Task: estimate the r²SCAN+rVV10 result for a shorted metal-ferroelectric-metal structure of Pca2_1 Hf0.5Zr0.5O2(001) with Hf-terminated HfN(111) as top and bottom electrodes (8 cation planes thick, ordered alloy, rock-salt HfN strained to fit the film, abrupt single-domain model, polarization counted from cubic fluorite, polarized from bottom to top, with one O moved from the film's outermost layer into the electrode at the bottom interface, one per 79 Å², neutral cell, planes counted from the interface that the polarization points away from) (remark: not checked against measurements; the electrode is strained by up to 5.3%; the film became distorted at an interface).
Answer: mean Bader charge per cation in cation plane 1 2.15 e, mean Bader charge per cation in cation plane 2 2.67 e, mean Bader charge per cation in cation plane 3 2.67 e, mean Bader charge per cation in cation plane 4 2.67 e, mean Bader charge per cation in cation plane 5 2.67 e and mean Bader charge per cation in cation plane 6 2.63 e

Q: What does PBEsol give for Ta at the coincidence interface of Cu(111) with Ti(0001) (one solute atom per 0.66 nm², matched at 4:3 surface cells, rotated by 30°, Ti strained by -0.6% and -0.6%) (remark: the same calculation in r2SCAN missed its lab check; an idealized interface, with no sites tried inside the Ti; the conductor would break within itself first)?
A: The free-surface minus interface segregation energy per solute atom (Rice-Wang, negative = embrittling), with the solute on the Cu fracture surface is 0.37 eV.